DFT results

near-interface C_O in a-SiO2/a-InGaZnO4 (model 2), 4.0 Å into the amorphous InGaZnO4 from interface 1; r2SCAN (remark: one site in one model; one charge is only metastable; the glass itself may hold the carrier; the same calculation in HSE06 missed its lab check); thermodynamic transition level ε(-1/-2) relative to the valence band maximum of amorphous InGaZnO4: 1.72 eV
hydroxylated α-Al2O3(0001) (15.3 bridging OH/nm²), O atom (in Cl3MoO; bonded to Mo) of the adsorbed product of the step O-H* + MoOCl4 → O-MoOCl3* + HCl, coverage 0.73 per nm²; PBEsol ΔSCF on r²SCAN+rVV10 geometries (remark: its lab check passed, but had no case like this; the product may have lower forms; less sure, as electrons probably drifted into a level that the hole pulls down); O 1s core-electron binding energy (CEBE) from the adsorbate-free substrate's vacuum level on a scale anchored to one measured line: 535.10 eV; ΔEB(O 1s) relative to the substrate line: 0.76 eV
hydrogenated amorphous silicon carbonitride (SiCN:H) with 39% H (modelled as Si36N22C28H54), reaction Si-H + CH3OH → Si-OCH3 + H2 of one molecule with one Si-H bond, at one 1.49 Å bond picked for a low transition state, with the attacked Si bonded to 1 H, 2 N and 1 C, and the leaving H to 1 Si; r²SCAN+rVV10 (remark: this method missed its lab check on reaction energies; the glass is a bond-switching model); reaction energy E_rxn (w.r.t. the isolated molecule and bare glass, by-product outgassed, negative if downhill): -1.13 eV
W-terminated WC-type WC(0001) / hcp Ru(0001) junction, listed from the bottom up, matched at 13:16 surface cells, strained by up to 1.5%, each crystal's close-packed rows turned from the last one's by 14°; r2SCAN (remark: an idealized interface); net Bader charge of the lower WC layer normalised by area: 3.6 e/nm²; net Bader charge of the upper Ru normalised to interface area: -3.6 e/nm²
the gas-phase reaction Ga(OH) → Ga + OH; a collision-limit estimate on ωB97M-V//PBE0-D3(BJ) (remark: not checked against measurements); upper-limit estimate of log10(k∞ / s⁻¹) at T = 200 °C: -34.5; upper-limit estimate of log10(k∞ / s⁻¹) at T = 300 °C: -25.7; upper-limit estimate of log10(k∞ / s⁻¹) at T = 400 °C: -19.6
Ru adatom on RuSi(110) (CsCl prototype, Ru/Si termination), ideal cut; RPBE (remark: the same calculation in r2SCAN missed its lab check on pure metals' adatoms; its lowest form is Ru on Si's site plus Si adatom; uses lower magnetic states in which it wasn't relaxed); Em (∥ [001]): 0.88 eV; diffusion activation energy parallel to [001], including the defect formation energy, for the stoichiometric crystal at 300 °C: 3.63 eV; energy barrier for migration parallel to [001] from the lowest metastable minimum on the path: 0.78 eV; diffusion barrier Em perpendicular to [001]: 1.21 eV; effective diffusion barrier across [001], formation energy plus migration barrier, stoichiometric crystal at 300 °C: 3.96 eV; transition-state energy above the lowest-lying metastable state on the migration path across [001]: 1.11 eV
Ir(111), with a quarter layer of O in fcc hollows (2×2), after adsorbing 3.9 Cl per nm², 1.02 nm² cell; RPBE//r²SCAN+rVV10 (remark: r2SCAN+rVV10 missed its lab check on level shifts); electronic work function: 6.29 eV; work function shift with respect to the unmodified surface: 0.86 eV
a-ZrO2/a-Al2O3 stack, O atom (bonded to 4 Al at 1.85 to 1.91 Å; 4.5 Å from the defect's centre; 3.5 Å into the amorphous Al2O3 from the interface) at an O vacancy (charge +2; 5.2 Å into the amorphous Al2O3 from the interface) in a stack; HSE06 ΔSCF (remark: atoms' shifts narrowly missed their lab check; one small model of the interface; includes a wider rearrangement of the stack); XPS binding-energy shift of O 1s from the same atom's defect-free value: 1.95 eV